Computed values

Na2In3Sn2Pb (Pmmm, orthorhombic)
functional: PBE+D3(BJ)
remark: doubtful: it includes the strain energy of another functional's geometry
energy relative to the composition-weighted average of Na2In3Pb3 and Na2In3Sn3 in their Pmmm forms: 2.404 meV per atom